Computed values

GGA-PBEsol predicts that anti-site disordering in trigonal Pd₂Al₃ (space group P-3m1) (long-range order parameter 0.00, where 1 is ordered and 0 random) (remark: the lattice partly rebuilt itself on relaxing; a cell changed shape, which a film might not allow; not fully relaxed) has a crystallographic density D_x of 6.24 g/cc and a relative volume difference from the pristine crystal with the same number of sites (uncertain by 0.5 percentage points or more) of -1.1 %. r2SCAN+rVV10 gives polar orthorhombic (Pca21) ZrO₂ with Tm on 12.5% of the cation sites and compensating vacancies on 3.12% of the O sites (stress-free, one quasi-random Zr28Tm4O62 cell) a volumetric mass density of 6.371 g/cc and an effective polar phonon frequency ω_eff of 261 cm-1. r2SCAN+rVV10 gives tetragonal (P42/nmc) HfO₂ co-doped with 6.25 at.% La and 6.25 at.% Ta (cation basis) (clamped to the polar phase's (001) plane at 0% biaxial strain, in its own lowest orientation, one quasi-random Hf28La2Ta2O64 cell) (remark: the tetragonal cell is distorted, and is tetragonal only on average) a volumetric mass density of 10.198 g/cc and an effective polar phonon frequency ω_eff of 246 cm-1. rev-vdW-DF2 predicts that solid Cu3(C5ClF6N2)3 (C5ClF6N2 has SMILES FC(F)(F)c1n[n-]c(C(F)(F)F)c1Cl) (molecular crystal, space group P-1, 2 formula units per primitive cell, an ordered model of a disordered crystal) has a mass per unit volume of 2.399 g/cc. GGA-PBEsol gives a random distribution of Si on the Zr sublattice of cubic ZrN (space group Fm-3m) (2.9 per 100 lattice sites, or 6% of the Zr sites) a crystallographic density D_x of 7.24 g/cc and a relative volume difference from the pristine crystal with the same number of sites (uncertain by 0.5 percentage points or more) of -1.3 %. rev-vdW-DF2 gives solid Zn(C14H24N)(C5Me5) (C14H24N has SMILES Cc1c(C)c(C)[c-](CCCN(C)C)c1C) (molecular crystal, space group P21/c, 4 formula units per primitive cell) a mass per unit volume of 1.232 g/cc and a unique-axis length of 16.371 angstrom. rev-vdW-DF2 predicts that solid Ga2(tBu)2(NEtMe)2Cl2 (molecular crystal, space group P-421c, 4 formula units per primitive cell, hypothetical packing copied from the Al analogue) has a mass per unit volume of 1.417 g/cc, a lattice constant a of 11.980 Å and a lattice constant c of 14.395 Å. r2SCAN+rVV10 predicts that wurtzite GaN with Mg on 25% of the cation sites and Mo on 8.33% of the cation sites (stress-free, one quasi-random Ga32Mg12Mo4N48 cell) has a volumetric mass density of 5.198 g/cc. r2SCAN+rVV10 gives wurtzite AlN co-doped with Zn (16.7% of cation sites) and Si (16.7% of cation sites) ((0001) film at -2% biaxial strain, one quasi-random Al32Zn8Si8N48 cell) a volumetric mass density of 3.918 g/cc, an effective polar phonon frequency perpendicular to c of 673 cm-1 and an effective polar phonon frequency along c of 629 cm-1. PBEsol on rescaled r2SCAN cells gives TiN, amorphous phase (without spin) (remark: not checked against measurements; a learned potential made the glass) a mass density (ρ_m) of 4.86 g/cc. rev-vdW-DF2 gives solid Mo(C20H30Si)H2 (C20H30Si has SMILES Cc1c(C)c(C)[c-]([Si](C)(C)[c-]2c(C)c(C)c(C)c2C)c1C) (molecular crystal, space group P-1, 4 formula units per primitive cell, hypothetical packing copied from the W analogue) a mass per unit volume of 1.419 g/cc. r2SCAN+rVV10 gives charge-compensated Ba-doped tetragonal Hf₀.₅Zr₀.₅O₂ (P42/nmc) with Ba on 6.25% of cation sites and vacancies on 3.12% of O sites (clamped to the polar phase's (001) plane at +2% biaxial strain, in its own lowest orientation, one quasi-random Hf15Zr15Ba2O62 cell) (remark: the tetragonal cell is distorted, and is tetragonal only on average) a volumetric mass density of 7.844 g/cc and an effective polar phonon frequency ω_eff of 251 cm-1. r2SCAN+rVV10 predicts that tetragonal (P42/nmc) HfO2 with uncompensated vacancies on 3.12% of the O sites (stress-free, Hf32O62 cell) has a volumetric mass density of 10.602 g/cc and an effective polar phonon frequency ω_eff of 154 cm-1. r2SCAN+rVV10 gives charge-compensated Sb-doped tetragonal Hf₀.₅Zr₀.₅O₂ (P42/nmc) with Sb on 6.25% of cation sites and vacancies on 1.56% of O sites (stress-free, one quasi-random Hf15Zr15Sb2O63 cell) (remark: the tetragonal cell is distorted, and is tetragonal only on average) a volumetric mass density of 8.142 g/cc and an effective polar phonon frequency ω_eff of 232 cm-1. rev-vdW-DF2 gives solid Sn(tBu)2(OAc)2 (molecular crystal, space group P21/c, 4 formula units per primitive cell) a mass per unit volume of 1.585 g/cc and a unique-axis length of 15.342 angstrom. r2SCAN+rVV10 gives wurtzite GaN co-doped with Be (12.5% of cation sites) and Hf (12.5% of cation sites) (stress-free, one quasi-random Ga36Be6Hf6N48 cell) a volumetric mass density of 6.605 g/cc, an effective polar phonon frequency perpendicular to c of 538 cm-1 and an effective polar phonon frequency along c of 460 cm-1. GGA-PBEsol predicts that vacancies created by randomly removing Al atoms in tetragonal Ru₂Al₃ (space group I4/mmm) (12.0 per 100 lattice sites, or 20% of the Al sites) (remark: the lattice partly rebuilt itself on relaxing; a cell changed shape, which a film might not allow; not fully relaxed) has a crystallographic density D_x of 7.13 g/cc and a relative volume difference from the pristine crystal with the same number of sites (uncertain by 0.5 percentage points or more) of -7.8 %. r2SCAN+rVV10 gives amorphous-phase HfSiO₄ (over 5 cells of 108 atoms) (remark: a learned potential made the glass) a density of 5.44 g/cm³. r2SCAN+rVV10 gives wurtzite AlN with Ca on 16.7% of the cation sites and Si on 16.7% of the cation sites ((0001) film at +3% biaxial strain, one quasi-random Al32Ca8Si8N48 cell) a volumetric mass density of 3.117 g/cc, an effective polar phonon frequency perpendicular to c of 533 cm-1 and an effective polar phonon frequency along c of 528 cm-1. r2SCAN+rVV10 predicts that wurtzite GaN alloyed with Sc at 16.7% of the cation sites ((0001) film at -3% biaxial strain, one quasi-random Ga40Sc8N48 cell) has a volumetric mass density of 5.839 g/cc, an effective polar phonon frequency perpendicular to c of 580 cm-1 and an effective polar phonon frequency along c of 547 cm-1. r2SCAN+rVV10 gives wurtzite ZnO alloyed with Cd at 25% of the cation sites ((0001) film at +3% biaxial strain, one quasi-random Zn36Cd12O48 cell) a volumetric mass density of 6.003 g/cc, an effective polar phonon frequency perpendicular to c of 371 cm-1 and an effective polar phonon frequency along c of 318 cm-1. r2SCAN+rVV10 predicts that wurtzite-type Al₀.₇₅Sc₀.₂₅N doped with titanium on 8.33% of the cation sites and carbon on 8.33% of the anion sites (stress-free, one quasi-random Al32Sc12Ti4C4N44 cell) has a volumetric mass density of 3.420 g/cc, an effective polar phonon frequency perpendicular to c of 617 cm-1 and an effective polar phonon frequency along c of 486 cm-1. rev-vdW-DF2 gives solid In(C7H13N2)(Me)2 (C7H13N2 has SMILES CN=C(C)C=C(C)[N-]C) (molecular crystal, space group P21212, hypothetical packing copied from the Al analogue) (remark: the real compound may be bridged, and far less volatile) a mass per unit volume of 1.567 g/cc, a shortest lattice parameter of 7.563 angstrom, a second-longest unit-cell edge of 8.111 angstrom and a largest lattice constant of 9.330 angstrom. r2SCAN+rVV10 predicts that monoclinic (P21/c) Hf0.5Zr0.5O2 with Sr on 3.12% of the cation sites and compensating vacancies on 1.56% of the O sites (clamped to the polar phase's (111) plane at +2% biaxial strain, in its own lowest orientation, one quasi-random Zr16Hf15SrO63 cell) has a volumetric mass density of 8.030 g/cc and an effective polar phonon frequency ω_eff of 335 cm-1.